Computed values

1. BaSrV2O6 (space group P4/mmm): r²SCAN shear modulus 109 GPa, Young's modulus 275 GPa
2. Ca2 Ga2 O5 (space group Ima2, No. 46): QSGW with the vertex band gap by QSGW with the vertex 6.02 eV, least direct gap by QSGW with the vertex 6.02 eV
3. (0 1 0)-oriented Ga2 I3 Tl1 surface (space group P2$_1$/m, No. 11): r2SCAN+rVV10 surface energy 0.2 J/m²
4. As1 Sc1 (space group P6$_3$/mmc, No. 194): r²SCAN magnetic moment 0.0 μB per atom
5. Ag1 O6 Te1 V1 (space group Cc, No. 9): r2SCAN+U shear modulus 63 GPa, Young's modulus 160 GPa
6. Cs4Te3S3 (space group P21/m): DD-RSH-CAM with spin-orbit coupling computed band gap 2.3 eV
7. Li3Mg2CdBi3 (space group Imm2), gap: HSE06, wavelength: 346, period: 100, width: 30, height: 150: Meep, on r2SCAN+rVV10 with the gap of HSE06 wire-grid extinction ratio at 346 nm 51.5 dB, wire-grid transmittance at 346 nm 55 %
8. Cd2 In1 S2 Sb1 (space group Imm2, No. 44): HSE06 computed band gap 0.9 eV
9. Bi3 Ge3 La1 S3 Se9 (space group R3c, No. 161): r²SCAN formation energy -0.6 eV per atom
10. Ba1 F4 Pd1 (space group P4$_2$/mmc, No. 131): r2SCAN+rVV10 formation energy -2.8 eV per atom
11. Zr5NbN6 (space group C2/m): isotropic Eliashberg theory in r2SCAN superconducting temperature by isotropic Eliashberg theory 19.3 K
12. Ge1 Si3 Sn4 (space group P$\bar{4}$3m, No. 215): r²SCAN bulk modulus 61 GPa
13. Cs2BiSb (space group P212121): r2SCAN+rVV10 shear modulus 4 GPa, Young's modulus 12 GPa
14. Cd4 Cl12 K4 Mo1 Te8 W3 (space group R3, No. 146): r²SCAN magnetic moment 0.0 μB per atom
15. Cu3 Ga1 O6 Y2 (space group C2/m, No. 12): a learned potential, Reuss's bound at 300 K, on a structure that the potential relaxed and DFT didn't Reuss bulk modulus at 300 K by a learned potential 131.3 GPa
16. CaPd3P (space group Aea2): r²SCAN density 7.28 g/cm³, energy above competing phases -14 meV/atom, cohesive energy 4.41 eV/atom, states at Fermi level 0.29 per eV per atom
17. Sb1 Ta2 W1 (space group P4$_2$/mmc, No. 131): r2SCAN+rVV10 shear modulus 114 GPa, Young's modulus 293 GPa
18. (0 1 0)-oriented Au1 K1 Rb1 Sb1 surface (space group Pmmn, No. 59): r2SCAN+rVV10 ionization energy 1.9 eV
19. Ag3 P6 Si1 Sn4 (space group I$\bar{4}$2m, No. 121): r²SCAN formation energy -0.1 eV per atom
20. C15 PrOs$_2$: r²SCAN (remark: 4f moments left out) magnetic moment 0.0 μB per atom; vs measured: PrOs2 (P63/mmc): saturation moment per atom 0.487 μB
21. HgAl2O4 (space group Fd-3m): r²SCAN formation energy -2.4 eV per atom
22. B6 Mg1 Sc2 (space group P6/mmm, No. 191): r²SCAN formation energy -0.7 eV per atom
23. NaGa3SnP4 (space group P3m1), (11-20) surface: r²SCAN work function 4.6 eV
24. SrInSn4 (space group Cmmm), (100) surface: PBEsol work function 3.5 eV